## diamond cubic Si [Fd-3m], Ag on Si's site next to interstitial H, charge +1, spin 1/2, about C1 symmetry, nucleus: Si with 4 Si at 2.33 to 2.36 Å, 6.14 Å from the atom with the most spin
r2SCAN on HSE06 geometries results
Voronoi spin population of the atom: 0.030 electrons